Simulation summary

## TmSbO4 [P2_1/c]
r²SCAN results
remark: 4f levels left out
E_above_hull: 0.0 meV per atom
theoretical density: 8.10 g/cc
heat of formation with spin-orbit effects included: -2.664 eV atom⁻¹

## Ca3CrN4 [Pmn21]
r²SCAN results
E_above_hull: 110 meV per atom
cohesion energy: 4.68 eV atom⁻¹
theoretical density: 3.06 g/cc

## La3AgSiTe7 [P63]
r2SCAN+rVV10 results
bandgap pressure coefficient αP: -37.4 meV/GPa
calculated volume deformation potential of the band gap aV: 1.74 eV
calculated dE_g^dir/d ln V: 1.90 eV
bulk modulus −V(∂P/∂V): 46.6 GPa

## YAu2Zn3 [C2/m]
r²SCAN results
volume: 18.2 Å³ per atom

## Ag(BF4)3 [R3c]
r²SCAN results
opposite-spin valence band edge below the VBM: 0.07 eV
opposite-spin conduction band edge above the CBM: 7.15 eV

## SrCaCr(PO4)2 [P-1]
r2SCAN+U results
single-crystal elastic constant C44: 49.2 GPa
single-crystal elastic constant C55: 38.3 GPa
single-crystal elastic constant C66: 28.2 GPa
single-crystal elastic constant C14: 5.4 GPa
single-crystal elastic constant C15: 17.8 GPa
single-crystal elastic constant C16: 8.0 GPa

## TiMnCoRh [F-43m]
r²SCAN results
ε2^inter(0.5 eV): 50
ε2^inter(0.75 eV): 24
ε2^inter(1 eV): 15
ε2^inter(1.25 eV): 15
ε2^inter(1.5 eV): 17
ε2^inter(2 eV): 33

## LaPSe4 [P21/m]
r2SCAN+rVV10 shifted to the HSE06 gap results
calculated onset–gap separation (E_onset − E_gap): 0.48 eV
threshold energy for direct absorption of 10 per micrometer: 3.09 eV
α_dir(589 nm): 0.00 per μm
ideal solar cell efficiency for a 0.5 μm thick absorber with direct absorption only: 12.1 %